## CaGeO3 wollastonite in P-1, Sr substituting for Ca (site 3 of 3), 1 in 6
DFT-r2SCAN results
substitutional energy: 0.16 eV

## X1-La₂SiO₅, bismuth replacing silicon (Bi_Si), 1 out of 4
DFT-PBEsol results
substitutional energy: 7.95 eV

## LaZrNO2 in Pnma, P substituting for N, 1 in 8
DFT (LDA) results
remark: doubtful: it includes the strain energy of another functional's geometry
substitutional energy: 2.82 eV

## pyrite-type PdSe₂, calcium replacing palladium (Ca_Pd), 1 out of 16
PET-OMAD-S (machine-learned potential) results
substitutional energy: -2.08 eV

## GaNb₂C MAX phase in P6₃/mmc, aluminum replacing gallium (Al_Ga), 1 out of 8
TM results
remark: doubtful: it includes the strain energy of another functional's geometry
substitutional energy: 0.22 eV

## AgNiTe₂ (silver nickel telluride) in R-3m, lead replacing silver (Pb_Ag), 1 out of 7
r²SCAN+rVV10 results
remark: doubtful
substitutional energy: 0.05 eV

## Ca₂GeSiN₄ in I-4, gallium replacing silicon (Ga_Si), 1 out of 4
DFT-HSE06 results
remark: doubtful: it includes the strain energy of another functional's geometry
substitutional energy: 4.41 eV

## Cu₇Ge (copper germanide) in Fm-3m, bismuth replacing germanium (Bi_Ge), 1 out of 4
MS1 results
remark: doubtful: it includes the strain energy of another functional's geometry
substitutional energy: 1.81 eV

## Sc2NiAl8 in P4/mmm, Zr substituting for Sc, 1 in 8
r²SCAN+SOC results
substitutional energy: -0.10 eV

## intermetallic Ta₄Al₅ in I4/mmm, lead replacing aluminum (Pb_Al) (next to 8 Al and 4 Ta), 1 out of 15
PET-MAD-S 1.6 (machine-learned potential) results
substitutional energy: 2.42 eV

## intermetallic Pd₃In₇ in Im-3m, nickel replacing palladium (Ni_Pd), 1 out of 12
DFT-PBEsol results
substitutional energy: 0.87 eV

## Ti2NbTa2C5 in R-3m, W substituting for Ti, 1 in 8
SevenNet-l3i5 (machine-learned potential) results
substitutional energy: 1.90 eV

## CsFeF₄ (cesium iron fluoride) in Pbcm, rubidium replacing cesium (Rb_Cs), 1 out of 4
DFT-HSE06 results
remark: not the ground state; doubtful: it includes the strain energy of another functional's geometry
substitutional energy: 0.08 eV

## Mg₂SiO₄ in Fd-3m, cadmium replacing magnesium (Cd_Mg), 1 out of 16
DFT-HSE06 results
remark: doubtful: two programs disagree under PBEsol
substitutional energy: 4.43 eV

## intermetallic Fe₁₃Co₂Ni in P4/mmm, manganese replacing cobalt (Mn_Co) (site 1 of 2), 1 out of 4
MACE-MPA-0 (machine-learned potential) results
substitutional energy: 0.22 eV

## AsS₂ in P2₁, cobalt replacing sulfur (Co_S) (site 3 of 8), 1 out of 16
rVV10 results
substitutional energy: 1.55 eV